First-principles data

* PbSb2O6-type CaSb2O6 (P-31m), +0.8% biaxial strain in the (10-10) plane: DFT (PBEsol) (remark: doubtful) harmonic average of the effective mass of holes over crystal directions 3.318 m_e
* CaInAs (P3m1): RPBE (remark: doubtful: the gap is so narrow that the bands may be inverted) harmonic average of the effective mass of holes over crystal directions 0.202 m_e